Computed values

Q: What does GLLB-SC give for a nanosheet of lead selenite?
A: The theoretical band gap is 6.31 eV.

Task: estimate the MACE-MPA-0 (machine-learned potential) result for Ta3Nb3V2N8 in P3m1 (remark: without LO-TO splitting).
Answer: top optical phonon 566 cm-1